{"compound": "Ag5Sr", "space_group": "F-43m, #216", "system": "P = 2 GPa", "method": "r2SCAN+D3(BJ)+SOC", "remark": "doubtful", "N(E) within ~0.2 eV of E_F [states/eV per atom]": 0.489}
{"compound": "AgGaO8Se2", "space_group": "C2/m, #12", "method": "HSE06", "calculated band gap [eV]": 3.2}
{"compound": "Ti2RuCu", "space_group": "Fm-3m", "method": "r²SCAN", "formation energy from the elements [eV per atom]": -0.4}
{"compound": "ordered NaCl0.75Br0.25", "space_group": "Pm-3m, #221", "method": "LDA (VWN)", "calculated band gap [eV]": 4.5}
{"compound": "CuMgZr2", "space_group": "P4mm, #99", "method": "HSE06", "calculated band gap [eV]": 0.0}
{"compound": "Ag2Na4PSb", "space_group": "Amm2, #38", "method": "r²SCAN", "remark": "without LO-TO splitting", "ω_max(Γ) [1/cm]": 302}
{"compound": "Rb4Sb2Zn", "space_group": "R-3m, #166", "method": "PET-MAD-S 1.6 (machine-learned potential)", "lowest optical-branch frequency at the BZ center (negative for an imaginary mode) [1/cm]": 27.63}
{"compound": "Co5Mg", "space_group": "P-62m, #189", "method": "PET-OMat-S (machine-learned potential)", "formation energy from the elements [eV per atom]": 0.1}